With HSE06 hybrid DFT, we obtain for Ho3O4Cl (Cmcm) (remark: 4f levels left out) a calculated band gap E$_g$ of 5.66 eV.

Calculations on Pb$_6$Zn$_3$Ca$_2$ (Cmcm) with HSE06 hybrid DFT yield a calculated band gap E$_g$ of 0.00 eV.

With HSE06 hybrid DFT, we obtain for alpha'-Sr2SiO4 (Pnma) a calculated band gap E$_g$ of 6.24 eV.

Calculations on WIn$_2$Ba$_3$O$_9$ (P$\bar{3}$m1) with r²SCAN+rVV10 yield a calculated band gap E$_g$ of 2.81 eV.

With r2SCAN meta-GGA, we obtain for FeMn$_3$Ge$_2$ (Amm2) a calculated band gap E$_g$ of 0.00 eV.

With HSE06 hybrid DFT, we obtain for RbSbTe$_2$ (R$\bar{3}$m) a calculated band gap E$_g$ of 1.18 eV.

Calculations on Bi$_2$LaLi (P4/nmm) with r2SCAN meta-GGA yield a calculated band gap E$_g$ of 0.00 eV.

Calculations on Cr$_5$Ba$_5$O$_{14}$ (P$\bar{3}$m1) with HSE06 hybrid DFT yield a calculated band gap E$_g$ of 1.93 eV.

With HSE06 hybrid DFT, we obtain for AgMg2AlTe4 (I-42m) a calculated band gap E$_g$ of 2.68 eV.

Calculations on SrSi7P10 (P1) with r2SCAN meta-GGA yield a calculated band gap E$_g$ of 1.00 eV.

With HSE06 hybrid DFT, we obtain for KPF$_6$ (R$\bar{3}$) a calculated band gap E$_g$ of 10.07 eV.

With HSE06 hybrid DFT, we obtain for Hg2CdTe2S (Imm2) a calculated band gap E$_g$ of 0.42 eV.

With HSE06 hybrid DFT, we obtain for InSb3Se6 (P21/m) a calculated band gap E$_g$ of 0.64 eV.

With r2SCAN meta-GGA, we obtain for PdTi$_6$Ge (Pm$\bar{3}$) a calculated band gap E$_g$ of 0.00 eV.

With GW (G0W0 from HSE06), we obtain for PtSi$_3$P$_2$ (P1) a calculated band gap E$_g$ of 1.19 eV.

Calculations on MgCaSrP$_2$ (Cmc2$_1$) with r2SCAN meta-GGA yield a calculated band gap E$_g$ of 1.50 eV.